First-principles data

Within r2SCAN, La3Ni2Ge3 (space group Cmcm) is found to have an unscreened free-electron (Drude) plasma energy of 1.90 eV, a smallest eigenvalue of the unscreened plasma frequency tensor of 1.23 eV, a lowest plasmon excitation energy of 13.68 eV, a solar absorptivity of the opaque material of 51 %, a visible light transmittance of a 10 nm film of 29 % and a bandwidth of hyperbolic dispersion of 0.00 eV.
Within r2SCAN, V2MoAl (space group P4/mmm) is found to have an unscreened free-electron (Drude) plasma energy of 2.74 eV, a smallest eigenvalue of the unscreened plasma frequency tensor of 1.69 eV, a lowest plasmon excitation energy of 16.18 eV, a negative of the ratio of the real to the imaginary part of the permittivity at 633 nm of 0.02, a solar absorptivity of the opaque material of 39 % and a visible light transmittance of a 10 nm film of 15 %.
Ba2Ga3Al4Ge (space group P-4m2) was studied in r2SCAN, where its unscreened free-electron (Drude) plasma energy equals 4.60 eV, its smallest eigenvalue of the unscreened plasma frequency tensor equals 1.74 eV, its lowest plasmon excitation energy equals 12.12 eV, its solar absorptivity of the opaque material equals 40 %, its visible light transmittance of a 10 nm film equals 15 % and its bandwidth of hyperbolic dispersion equals 0.16 eV.
Y<sub>4</sub>Ge<sub>3</sub>Si (space group Pmm2) was studied in r2SCAN, where its unscreened free-electron (Drude) plasma energy equals 3.79 eV, its smallest eigenvalue of the unscreened plasma frequency tensor equals 1.91 eV, its lowest plasmon excitation energy equals 15.07 eV, its solar absorptivity of the opaque material equals 52 %, its visible light transmittance of a 10 nm film equals 33 % and its bandwidth of hyperbolic dispersion equals 0.48 eV.
La6GeP2S3 (space group C2/m) was studied in r2SCAN+rVV10, where its unscreened free-electron (Drude) plasma energy equals 3.61 eV, its smallest eigenvalue of the unscreened plasma frequency tensor equals 3.54 eV, its lowest plasmon excitation energy equals 11.69 eV, its solar absorptivity of the opaque material equals 66 %, its visible light transmittance of a 10 nm film equals 62 % and its bandwidth of hyperbolic dispersion equals 0.00 eV.
YSn<sub>2</sub>Te<sub>4</sub> (space group Cmcm) was studied in r2SCAN+rVV10, where its unscreened free-electron (Drude) plasma energy equals 2.68 eV, its smallest eigenvalue of the unscreened plasma frequency tensor equals 2.16 eV, its lowest plasmon excitation energy equals 15.14 eV, its solar absorptivity of the opaque material equals 55 %, its visible light transmittance of a 10 nm film equals 22 % and its bandwidth of hyperbolic dispersion equals 0.00 eV.
Within r2SCAN, Y2BiWO8 (space group Cmmm) is found to have an unscreened free-electron (Drude) plasma energy of 2.46 eV, a smallest eigenvalue of the unscreened plasma frequency tensor of 0.17 eV, a lowest plasmon excitation energy of 1.36 eV, a threshold photon energy ħω_ib for interband absorption of 1.64 eV, a width of the transparent region above the plasmon frequency of 0.28 eV and a solar absorptivity of the opaque material of 77 %.
TiMn<sub>4</sub>Al<sub>3</sub> (space group P4/mmm) was studied in r2SCAN, where its unscreened free-electron (Drude) plasma energy equals 4.69 eV, its smallest eigenvalue of the unscreened plasma frequency tensor equals 3.47 eV, its lowest plasmon excitation energy equals 17.37 eV, its solar absorptivity of the opaque material equals 44 %, its visible light transmittance of a 10 nm film equals 26 % and its bandwidth of hyperbolic dispersion equals 0.00 eV.